Calculated properties

| Crystal | Symmetry | System | Functional | Remark | Defect formation energy [eV] |
|---|---|---|---|---|---|
| SnSi3 | Pm | neutral v_Sn (site 1 of 3), Si-rich limit, 24-atom supercell | HSE06 | doubtful: it includes the strain energy of another functional's geometry | 1.66 |